DFT results

| crystal | space group | system | theory | remark | result |
|---|---|---|---|---|---|
| rhombohedral antimony telluride | R3̄m | W_Sb | HSE06 hybrid DFT | - | W–Te nearest-neighbour bond length for charge 0 2.80 Å; off-center distance of the W dopant, charge state 0 0.24 Å |
| alpha-As2Te3 | C2/m | W on As's site, on the 4i site with 6 Te neighbours at a mean 2.87 Å | r2SCAN+rVV10 | this charge state isn't settled | W–Te nearest-neighbour bond length for charge +3 2.54 Å; off-center distance of the W dopant, charge state +3 0.01 Å; W–Te nearest-neighbour bond length for charge +2 2.66 Å; off-center distance of the W dopant, charge state +2 0.12 Å; W–Te nearest-neighbour bond length for charge +1 2.73 Å; off-center distance of the W dopant, charge state +1 0.15 Å |